{"compound": "HfO₂ (hafnium dioxide)", "space_group": "Pca2₁, No. 29", "system": "W_Hf defect, charge +1, spin 1/2, about C1 symmetry, nucleus: O with 1 W at 2.06 Å and 3 Hf at 2.16 to 2.30 Å, 2.06 Å from the atom with the most spin", "method": "HSE06", "remark": "the electron may be partly the host's own", "isotropic ¹⁷O hyperfine constant A_iso [MHz]": 0.76, "axial component of the ¹⁷O hyperfine tensor, (A∥ − A_iso)/2 [MHz]": -4.85, "nuclear quadrupole coupling constant of ¹⁷O [MHz]": -2.22, "ηQ": 0.77, "Voronoi spin population of the atom [electrons]": 0.038, "p-orbital spin population in the atom's PAW sphere [electrons]": 0.011}
{"compound": "the gas-phase silylation MoCp2Cl2 + SiH4 → Mo(SiH3)CpCl2 + CpH", "method": "r2SCAN-D4//ωB97X-D3(BJ)", "remark": "not checked against measurements", "298 K reaction enthalpy [kJ/mol]": 90.3}
{"compound": "amorphous indium-gallium oxide (1:5 In:Ga)", "system": "O atom (bonded to 1 In and 2 Ga; 1.97 Å from the defect) at an O vacancy (charge +2; the missing O was bonded to 3 Ga; nearest metals Ga at 2.1 Å, Ga at 2.3 Å, Ga at 2.7 Å, Ga at 2.7 Å and Ga at 3.8 Å)", "method": "LAK on r2SCAN geometries", "remark": "such values missed their lab check; a learned potential made the glass", "¹⁷O C_Q [MHz]": 4.53}
{"compound": "WN (tungsten mononitride)", "space_group": "Pm3̄m, No. 221", "system": "interstitial In (Inᵢ) diffusion", "method": "optB86b-vdW on r2SCAN geometries", "remark": "not checked against measurements", "3D migration barrier [eV]": 5.44, "solution energy at the highest saddle point, relative to bulk In [eV]": 9.69}
{"compound": "Te-doped 4H-SiC (P6₃mc, 0.781% of C sites substituted, 3.8×10²⁰ cm⁻³)", "system": "periodic array of neutral dopants, site beside 4 Si (hexagonal), at the undoped r2SCAN lattice, site symmetry m, no spin-orbit coupling", "method": "TASK on r2SCAN geometries", "remark": "not checked against measurements; another form is close in energy, and other methods may prefer it", "theoretical mean energy of the lowest impurity band in the gap above the valence band edge [eV]": 0.12, "theoretical bottom of the lowest impurity band in the gap, above the valence band edge [eV]": -0.02, "theoretical top of the lowest impurity-derived gap band above Ev [eV]": 0.31, "occupation of the lowest impurity band in the band gap [%]": 100, "fraction on Te of the lowest impurity band in the gap [%]": 18, "share of the lowest impurity band in the gap residing on Te's neighboring atoms [%]": 4}
{"compound": "interstitially incorporated O close to where an amorphous SiO₂ film meets a single layer of MoS₂", "system": "0.1 Å into the monolayer MoS2 from interface 1, bonded to 1 S at charge 0, bonded to 1 S at charge -2", "method": "r2SCAN+rVV10", "remark": "one site in one model; includes a wider rearrangement of the stack; not converged with the cell's size; a charge may be bound only by the small cell; the same calculation in HSE06 missed its lab check", "defect effective U parameter centered on charge state -1 [eV]": -0.03}
{"compound": "freestanding (101)-oriented ZrO₂ thin film 8 cation layers thick, cut from the ferroelectric orthorhombic Pca2_1 phase", "system": "polar axis c, with 3 NH3 taken up on each face per 37 Å² cell", "method": "PBEsol on r2SCAN+rVV10 geometries", "remark": "not checked against measurements; it may have no barrier to the lower form; sensitive to the arrangement of H; only metastable", "vacuum level difference between the polar faces (positive minus negative) [eV]": -1.06}
{"compound": "O vacancy with added 2 H near the interface of Al-doped HfO2/SiO2 on Si(001)", "system": "0.5 Å into the amorphous SiO2 from interface 2, the first interface of SiO2 with HfO2", "method": "HSE06", "remark": "one site in one model; not checked against measurements", "binding energy (positive if bound) relative to 2 separate atoms of interstitial H 2.4 Å into the amorphous SiO2 (Fermi level at the VBM of Si) [eV]": -0.18}